According to DFT (LDA), In1 N1 P1 Tl1 (No. 160) (at 3 GPa) (remark: doubtful) has a mean Fermi velocity of 4.197 10⁵ m/s.
At the DFT (PBEsol) level, Cd1 Cu1 Eu1 Pd1 (No. 216) shows a mean Fermi velocity of 2.446 10⁵ m/s and a largest spin moment on one atom of 6.441 μB.
At the DFT (PBE) level, NiAs-type scandium monotelluride (under biaxial strain of +3% in the (0001) plane) (remark: doubtful) shows a mean Fermi velocity of 3.359 10⁵ m/s.
At the optB88-vdW level, ordered Ta0.5Nb0.5Ir (No. 123) (remark: doubtful) shows a mean Fermi velocity of 5.154 10⁵ m/s.
According to DFT (PBEsol), Ag2 Al1 Pd1 (No. 156) (at 2.5 GPa) (remark: doubtful) has a mean Fermi velocity of 7.473 10⁵ m/s.
At the DFT (PBE) level, Mg1 Ni1 (No. 221) (remark: doubtful) shows a mean Fermi velocity of 4.060 10⁵ m/s.
According to DFT (PBE), D022 zirconium trialuminide (same cell size and shape as ZrGa3) (remark: doubtful) has a mean Fermi velocity of 6.345 10⁵ m/s.
At the DFT (PBE) level, Bi1 Sb1 Tl2 (No. 123) (remark: doubtful) shows a mean Fermi velocity of 6.584 10⁵ m/s.
According to DFT (r2SCAN), chromium phosphide (No. 194) (same cell size and shape as CrAs) (remark: doubtful) has a mean Fermi velocity of 4.426 10⁵ m/s.
According to DFT (PBE), auricupride (AuCu3) (same cell size and shape as PdCu3) (remark: doubtful) has a mean Fermi velocity of 8.383 10⁵ m/s.
At the rev-vdW-DF2 level, Ga3 Li1 (No. 221) (remark: doubtful) shows a mean Fermi velocity of 11.73 10⁵ m/s.
At the DFT (PBEsol) level, indium antimonide (No. 59) (-3% [010] uniaxial strain) (remark: doubtful) shows a mean Fermi velocity of 10.74 10⁵ m/s.
At the rev-vdW-DF2 level, Be1 Pb1 S1 Te1 (No. 160) (+1.2% [11-20] uniaxial strain) shows a mean Fermi velocity of 11.02 10⁵ m/s, an energy relative to the unstrained cell of 0.051 meV/atom and a uniaxial stress, positive in tension of 0.093 GPa.
According to DFT (LDA), cadmium (No. 191) (remark: doubtful) has a mean Fermi velocity of 13.28 10⁵ m/s.
At the RPBE level, ordered Ta0.5Nb0.5P (No. 156) shows a mean Fermi velocity of 2.357 10⁵ m/s.
At the WC level, silver bismuth selenide (No. 123) (remark: doubtful) shows a mean Fermi velocity of 3.906 10⁵ m/s.
At the MS2 level, La1 Y1 (No. 156) ([1-100], [11-20] shear strain component = +2.25%) (remark: doubtful) shows a mean Fermi velocity of 2.240 10⁵ m/s.
Experimentally, unstrained EuTe (NaCl type, Fm-3m) has an ordered moment of 6.94 μB (for Eu, extrapolated to 0 K). According to DFT (PBE), EuTe (Fm-3m) (-1% uniaxial strain along [111]) has a mean Fermi velocity of 1.662 10⁵ m/s and a largest spin moment on one atom of 6.792 μB.
At the WC level, atokite (Pd3Sn) (same cell size and shape as Pd3Ga) shows a mean Fermi velocity of 2.629 10⁵ m/s.
In the lab, Au (fcc, Fm-3m) shows a shear modulus of 28.5 GPa and a Young's modulus of 81 GPa (293 K). At the DFT (PBE) level, hcp gold (No. 194) shows a mean Fermi velocity of 12.45 10⁵ m/s, a shear modulus (Hill average) of 23.05 GPa, a Young's modulus (Hill average) of 65.49 GPa, an elastic constant C11 of 175.0 GPa, an elastic constant C12 of 132.3 GPa and an elastic constant C13 of 110.9 GPa.
According to DFT (PBEsol), Mg2 Pd1 Zn1 (No. 123) (+1% [001] uniaxial strain) (remark: doubtful) has a mean Fermi velocity of 9.406 10⁵ m/s.
According to DFT (PBE), Ag2CuSn (P-6m2) (on the lattice of Pd2CuSn) (remark: doubtful) has a mean Fermi velocity of 9.589 10⁵ m/s.
At the AM05 level, C1 Ge1 O1 Pb1 (No. 156) shows a mean Fermi velocity of 2.880 10⁵ m/s.
According to DFT (PBEsol), Co2 O1 S1 (No. 187) has a mean Fermi velocity of 1.901 10⁵ m/s.